Computed values

We ran B3LYP-D4/C-PCM with 12 explicit outer waters on aqueous [Zn(C2H8N2)3]²⁺ (octahedral, singlet, ligand bound by 6 amine N; ligand, in any protonation state: ethylenediamine) and found that its mean bond length from Zn to the ligand's amine N is 2.208 Å, its number of hydrogen bonds donated to the outer waters is 2 and its number of hydrogen bonds accepted from the outer waters is 0.00.